Calculations on a surface Zn atom (bonded to 3 S, and to N of the adsorbate; 0.2 Å below the adsorbate-free surface's top heavy atom) beside intact adsorbed aniline on bare zinc-blende ZnS(110) (adsorbed at an areal density of 0.82/nm²) with r²SCAN+rVV10 yield a Zn-S bond length (min) of 2.29 angstrom, a maximum Zn–S bond length of 2.33 angstrom and a Zn–N(ads) bond length of 2.17 angstrom.